{"formula": "In2PAs", "sg": "P-4m2", "case": "at 4 GPa", "xc": "GGA-PBE", "remark": "without LO-TO splitting", "highest zone-center phonon frequency [cm-1]": 310}